Computed values

We ran hybrid DFT (HSE06) on a neutral magnesium-on-hafnium antisite defect in HfMgO4Zn [Imma, no. 74] (28-atom simulation cell, with respect to the elemental phases) (remark: doubtful: it includes the strain energy of another functional's geometry) and found that its E_form is 8.70 eV.

We ran SevenNet-0 (machine-learned potential) on a neutral native gallium interstitial in Ga7InS3Se5 [P3m1, no. 156] (48-atom simulation cell, with respect to the elemental phases) (remark: doubtful: it includes the strain energy of another functional's geometry) and found that its E_form is 1.19 eV.

When the neutral niobium vacancy (next to 1 Cu and 13 Nb) in CuNb3 [P4/nmm, no. 129] (calculated in a cell of 32 atoms) is calculated with DFT (r2SCAN), the mean outward NN displacement Δr around the defect is -0.027 Å and the maximum host-atom displacement is 0.064 Å.

When Hg4PbSe5 (100) [Imm2, no. 44] (6.6 Å thin film) is calculated with DFT (r2SCAN), the E_surf is 0.19 J m⁻².

When Sc4SbTeSe2 [P2/m] is calculated with DFT (PBEsol), the formation energy from the elements is -1.39 eV/atom.

When SrTlO2Br [P21/m] is calculated with PET-OMat-S (machine-learned potential), the atomic volume is 25.7 Å³/atom.

When substitutional iridium on the rhodium site (site 2 of 2) in P2Rh2Sr [P3221, no. 154] (site fraction 1/12) is calculated with DFT (r2SCAN), the substitution energy E_sub is 0.11 eV.

We ran SG4 on Sc2Se2Te [Immm] and found that its atomic volume is 25.6 Å³/atom.

We ran WC on filled β-Mn-type Mo3NNi2 and found that its DOS near EF (about ±0.4 eV) is 0.644 states/eV per atom.

When BaMnO6Pt (11-20) [P312, no. 149] (10.2 Å thin film) is calculated with r2SCAN+rVV10, the conduction band minimum below the vacuum level is 5.72 eV.

We ran hybrid DFT (HSE06) on Pt5Ti (100) [Cmmm, no. 65] (3.9 Å thin film) (remark: doubtful: it includes the strain energy of another functional's geometry) and found that its E_surf is 2.22 J m⁻².

When substitutional yttrium on the neptunium site in NaCl-type neptunium nitride (site fraction 1/16) is calculated with hybrid DFT (HSE06), the net spin magnetic moment per cell is 52.01 Bohr magnetons and the maximum local spin moment is 2.878 Bohr magnetons.

We ran rev-vdW-DF2 on LaPd4Sn2 (001) [P42/mnm, no. 136] (4.2 Å thin film) and found that its DOS near EF (about ±0.2 eV) is 1.045 states/eV per atom.

When MgNb2Rh3 (110) [P4/mmm, no. 123] (4.1 Å thin film) is calculated with hybrid DFT (HSE06), the calculated band gap Eg is 0.00 eV.

We ran PET-MAD-S 1.6 (machine-learned potential) on FrLi2AgS2 [C2/m] and found that its Debye temperature from elastic wave velocities is 120.8 K.

We ran hybrid DFT (HSE06) on Mg substituting for Ge (4-fold site) in Al6Ge5 [R-3c] (1 in 20) and found that its calculated HOMO-LUMO gap is 0.000 eV.

When NbMoSe3Te [P-3m1] is calculated with r2SCAN+rVV10, the DOS near EF (about ±0.4 eV) is 0.421 states/eV per atom.

When CaMg2P2O8 [P-3] is calculated with HISS, the calculated lowest direct band-gap energy E_dir is 7.809 eV.

We ran DFT (r2SCAN) on substitutional rhenium on the zinc site in LN-type zinc metatitanate (site fraction 1/8) and found that its substitution energy E_sub is 3.20 eV.

When the (100) surface of Cs4RhO4 [I4/m] (12.9 Å film) is calculated with DFT (r2SCAN) (remark: not the ground state; doubtful: two programs disagree under PBEsol), the magnetic moment per atom is 0.33 Bohr magnetons per atom.

When the (110) surface of AuAg4 [I4/m] (4.5 Å film) is calculated with EAM (force field), the E_surf is 1.08 J m⁻².

When La substituting for Ba in LiBaP [P-6m2] (1 in 8) is calculated with r2SCAN+rVV10 (remark: doubtful: the moment doesn't fit the electron count, so bands are partly filled on this k-mesh), the net spin magnetic moment per cell is 0.800 Bohr magnetons and the maximum local spin moment is 0.146 Bohr magnetons.

We ran DFT (PBEsol) on WPt6Ni [P4/mmm] (remark: doubtful) and found that its spin polarization P close to the Fermi level is -18.72 % and its maximum local spin moment is 0.552 Bohr magnetons.

When Y substituting for Sc (site 4 of 4) in Sc4GaAl3N8 [Cm] (1 in 8) is calculated with hybrid DFT (HSE06) (remark: doubtful: it includes the strain energy of another functional's geometry), the substitution energy E_sub is 0.94 eV.

When Rh substituting for Zn in zinc-blende ZnSe [F-43m] (1 in 16) is calculated with hybrid DFT (HSE06), the calculated maximum gap around the Fermi energy is 1.767 eV, the calculated HOMO-LUMO gap is 1.767 eV, the net spin magnetic moment per cell is 3 Bohr magnetons and the maximum local spin moment is 1.877 Bohr magnetons. As measured, undoped ZnSe (zincblende, F-43m) has a band gap of 2.82 eV (0 K).

We ran r2SCAN+D3(BJ) on NbS8Ta3 [Imm2, no. 44] and found that its DOS near EF (about ±0.4 eV) is 0.607 states/eV per atom and its alloy formation enthalpy from the P63/mmc parent compounds TaS2 and NbS2 is -1.969 meV atom⁻¹.

When Ag2BrCl (010) [Fmm2, no. 42] (17.7 Å thin film) is calculated with PBEsol+D3(BJ), the conduction band minimum below the vacuum level is 4.52 eV.

We ran LDA+U on substitutional iron on the selenium site (site 1 of 2) in beta-selenium(IV) oxide (x_Fe = 25%) and found that its calculated HOMO-LUMO gap is 0.461 eV.

We ran PET-OMat-S (machine-learned potential) on substitutional iron on the iridium site in CaIrSr2 [Pnma, no. 62] (site fraction 1/8) and found that its substitution energy E_sub is 2.34 eV.

We ran BEEF-vdW on the (0001) surface of Zr2CuZn6 [P-3m1] (11.0 Å film) (remark: doubtful: it includes the strain energy of another functional's geometry) and found that its E_surf is 1.11 J m⁻².

When CoCs2FS2 [P-3m1, no. 164] is calculated with PBEsol+DMFT, the largest screened d-shell local moment in the paramagnetic phase is 0.043 Bohr magnetons and the largest instantaneous d-electron local moment is 1.316 Bohr magnetons.

When a (001)-oriented film of Au2Ni4Sn7 (thickness t ≈ 8 Å (ordered-cell indices)) is calculated with HSEsol, the WF is 4.87 eV.